Simulation summary

compound & symmetry & case & functional & remark & result \\
\hline
Hf1 S4 Sn1 & P$\bar{3}$m1 & arsenic atom occupying a sulfur lattice site (next to 3 Hf), 1 of 16 replaced & PBE+D3(BJ) & doubtful & total spin moment per cell 0.342 Bohr magnetons; largest local spin magnetic moment μ$_{spin}$ 0.079 Bohr magnetons \\
Al1 In1 N2 & P3m1 & neutral aluminum vacancy, 36-atom host supercell & mBJ & - & total spin moment per cell 3 Bohr magnetons; largest local spin magnetic moment μ$_{spin}$ 0.537 Bohr magnetons \\
O8 Sn3 Ti1 & Cmmm & neutral tin vacancy (site 2 of 2), 24-atom host supercell & B3LYP & doubtful & total spin moment per cell 4 Bohr magnetons; largest local spin magnetic moment μ$_{spin}$ 0.607 Bohr magnetons \\
Li1 Mn1 Pd2 & Fm$\bar{3}$m & bismuth atom occupying a lithium lattice site, 1 of 8 replaced & GGA-PBEsol & doubtful & total spin moment per cell 35.31 Bohr magnetons \\
S4 Sn1 Zr1 & P$\bar{3}$m1 & neutral sulfur vacancy (next to 3 Zr), 24-atom host supercell & PBE+D3(BJ) & doubtful: the moment doesn't fit the electron count, so bands are partly filled on this k-mesh & total spin moment per cell 1.121 Bohr magnetons; largest local spin magnetic moment μ$_{spin}$ 0.119 Bohr magnetons \\
ferroelectric LiNbO$_{3}$ & R3c & neutral lithium vacancy, 40-atom host supercell & GGA-PBE & - & total spin moment per cell 1 Bohr magnetons; largest local spin magnetic moment μ$_{spin}$ 0.096 Bohr magnetons \\
α-WO$_{3}$ & P4/nmm & neutral tungsten vacancy, 32-atom host supercell & GGA-PBEsol & - & total spin moment per cell 4 Bohr magnetons; largest local spin magnetic moment μ$_{spin}$ 2.105 Bohr magnetons \\
Ba1 N8 O1 Si6 & Imm2 & neutral silicon vacancy (next to 3 N and 1 O), 32-atom host supercell & r2SCAN meta-GGA & - & total spin moment per cell 3.999 Bohr magnetons \\
Y2TaNbO8 & C2 & Ba substituting for Y (site 2 of 2), 1 in 4 & r2SCAN meta-GGA & - & total spin moment per cell 1 Bohr magnetons; largest local spin magnetic moment μ$_{spin}$ 0.152 Bohr magnetons \\
Ga5AlP6 & P3m1 & Sn substituting for Ga (site 3 of 5), 20% Sn & r2SCAN meta-GGA & doubtful & total spin moment per cell 0.946 Bohr magnetons \\
B1 P1 & - & sulfur atom occupying a phosphorus lattice site in a sheet, 1 of 16 replaced & PBEsol+D3(BJ) & doubtful: the moment doesn't fit the electron count, so bands are partly filled on this k-mesh & total spin moment per cell 0.507 Bohr magnetons; largest local spin magnetic moment μ$_{spin}$ 0.011 Bohr magnetons \\
N3 Sc2 Y1 & Immm & carbon atom occupying a nitrogen lattice site (site 2 of 2), C doping level: 6.67% & vdW-DF2 & doubtful: the moment doesn't fit the electron count, so bands are partly filled on this k-mesh & total spin moment per cell 0.778 Bohr magnetons; largest local spin magnetic moment μ$_{spin}$ 0.338 Bohr magnetons \\
Al1 As5 In4 & Cm & neutral indium vacancy (site 2 of 4), 30-atom host supercell & PW91 & doubtful: the moment doesn't fit the electron count, so bands are partly filled on this k-mesh & total spin moment per cell 0.579 Bohr magnetons; largest local spin magnetic moment μ$_{spin}$ 0.059 Bohr magnetons \\
B3 N2 P1 & R32 & silicon atom occupying a nitrogen lattice site (site 2 of 2), 1 of 12 replaced & HSE03 & doubtful & total spin moment per cell 0.996 Bohr magnetons \\
K2NiF4-type Ba$_{2}$ZrO$_{4}$ & - & antimony atom occupying a zirconium lattice site, 1 of 5 replaced & vdW-DF-cx & - & total spin moment per cell 1 Bohr magnetons; largest local spin magnetic moment μ$_{spin}$ 0.245 Bohr magnetons \\
InGaO3 & Cm & N substituting for O (next to 1 Ga and 3 In), 16.7% N & GGA-PBE & - & total spin moment per cell 1 Bohr magnetons; largest local spin magnetic moment μ$_{spin}$ 0.424 Bohr magnetons \\